First-principles data

Q: What does HSE06 on r2SCAN+rVV10 geometries give for TiO2 (anatase, 8 f.u.) with 1 of the Ti sites occupied by Mg and 1 of the O sites vacant (lowest arrangement found, stress-free) (remark: the same calculation in r2SCAN+rVV10 missed its lab check; the anatase cell is probably only metastable; these methods wrongly put other TiO2 phases below rutile)?
A: The E_rel (rutile reference) is -92.2 meV per formula unit.

Q: What does RPBE ΔSCF on r2SCAN+rVV10 geometries give for a surface Cu atom (bonded to 9 Cu, and to Si of the adsorbate; level with the adsorbate-free surface's top heavy atom; Cu-Cu 2.48 to 2.58 Å, Cu-adsorbate Si 2.79 Å) beside reacted Si(nPr)Cl3 (split into C3H7Cl2Si (on Cu) and Cl (on Cu)) on uncovered (111) face of copper (coverage 1.14 per nm²) (remark: its lab check passed, but had no case like this; other products may be lower)?
A: The Cu 2p3/2 core-level binding energy relative to EF (calibrated against one experimental peak) is 932.61 eV and the XPS chemical shift of Cu 2p3/2 from the substrate component is -0.20 eV.

Task: estimate the ωB97M-V with measured sublimation enthalpies and rev-vdW-DF2's formation energy of the solid result for the reaction 3 MoH2Cp2(g) + 2 Si2Cl6(g) → Mo3Si(s) + 3 SiCl4(g) + 6 CpH(g) (remark: this method missed its lab check).
Answer: enthalpy change of the reaction at 298 K -2.81 eV

Task: estimate the LAK on r2SCAN geometries result for an O atom (bonded to 1 In and 2 Ga; 2.88 Å from the defect) at interstitial H (charge -1; as H on metal; nearest metals Ga at 1.9 Å, In at 1.9 Å, Ga at 3.2 Å, Ga at 3.2 Å and Ga at 3.4 Å) in amorphous InGaZnO4 (remark: such values missed their lab check; a learned potential made the glass; usually not the lowest form at this charge; includes a lasting rearrangement of the glass).
Answer: ¹⁷O quadrupole coupling constant (C_Q) 5.44 MHz

Q: What does r2SCAN with spin–orbit coupling give for Sr2Au6Ga3 (space group R-3c, No. 167) (r2SCAN structure)?
A: The average Fermi velocity is 5.78 ×10⁵ m/s.

Q: What does r2SCAN ΔSCF on r2SCAN+rVV10 geometries give for a surface Hf atom (bonded to 6 O, and to N of the adsorbate; 1.7 Å below the adsorbate-free surface's top heavy atom; one of 2 alike) beside the adsorbed product of the step O-Hf(NMe2)3* → O-Hf(NMe2)(NMeCH2)* + HNMe2 (earlier: Hf(NMe2)4 binds at O-H and loses NMe2 as HNMe2) on hydroxylated (-111) face of monoclinic-phase HfO2 bearing 2.3 terminal and 2.3 bridging OH groups per square nanometer (coverage 0.76 per nm²) (remark: its lab check passed, but had no case like this; the product may have lower forms; less sure for a transition metal in a compound)?
A: The XPS chemical shift of Hf 4f7/2 from the substrate component is -0.14 eV, the Hf 4f7/2 XPS shift due to initial-state effects, measured from the substrate's own peak is -0.06 eV and the final-state contribution to the Hf 4f7/2 core-level shift relative to the substrate peak is -0.08 eV.

Task: estimate the scalar-relativistic MP2 result for an isolated neutral B–Zn atom pair (lowest electronic state found, relative to the separate atoms) (remark: not checked against measurements).
Answer: E_int at R = 0.1 Å 10547.3 eV, E_int at R = 0.125 Å 7330.0 eV, E_int at R = 0.15 Å 5315.0 eV, E_int at R = 0.2 Å 3019.2 eV, E_int at R = 0.25 Å 1857.3 eV and E_int at R = 0.3 Å 1223.6 eV

Q: What does scalar-relativistic Hartree-Fock give for the isolated neutral Kr–Kr diatomic system (lowest electronic state found, head-on collision, by centre-of-mass energy) (remark: the same calculation in r2SCAN missed its lab check on noble gases' repulsion below 80 eV)?
A: The minimum approach distance at an energy of 1000 eV is 0.625 Å and the minimum approach distance at an energy of 3000 eV is 0.4394 Å.

Q: What does r2SCAN+rVV10 give for Gd,Ta-codoped polar orthorhombic Hf0.5Zr0.5O2 (Pca2₁) with 3.12% Gd and 3.12% Ta on the cation sites (stress-free, one quasi-random Hf15Zr15GdTaO64 cell, single domain, axis 1 the long one and 3 along the polarization as counted from fluorite) (remark: not checked against measurements)?
A: The elastic stiffness constant C11 is 381 GPa, the elastic stiffness constant C22 is 398 GPa, the elastic stiffness constant C33 is 382 GPa, the elastic stiffness constant C23 is 129 GPa, the elastic stiffness constant C13 is 112 GPa and the elastic stiffness constant C12 is 149 GPa.

Task: estimate the r2SCAN+rVV10 result for the etch step (*Ge)GeF3 + HF(g) + HF(g) → *GeH + GeF4(g) + HF(g) (HF breaking the last Ge-Ge back bond, with a second HF as the proton's relay; once the site has reacted with 2 HF) on H/Ge(100)-(2×1) with H-Ge-Ge-H dimers (1.28 nm² cell) (remark: not checked against measurements; may include the relief of strain in an etched pit; other bonds change too).
Answer: ΣE(isolated products) − ΣE(isolated reactants) 1.62 eV

Q: What does PBEsol on r2SCAN+rVV10 geometries give for a β-Ga2O3 film (C2/m phase, (010) orientation, free-standing, 10 cation layers) (indexed on a 12.2 × 3.0 × 5.8 Å cell, with 4 H2O taken up on each face per 69 Å² cell) (remark: not checked against measurements)?
A: The energy relative to the bulk β (C2/m) phase and free H2O at 0 K is -8.6 meV per cation.

Task: estimate the ωB97M-V/SMD//B3LYP-D4 with 12 explicit outer waters result for [B(C6H5O2)(OH)2]⁰(aq) (trigonal planar, singlet, ligand bound by 1 phenolic O, protonated at phenolic O; ligand, in any protonation state: catecholate).
Answer: total intrinsic atomic orbital (IAO) charge on the outer waters 0.11 e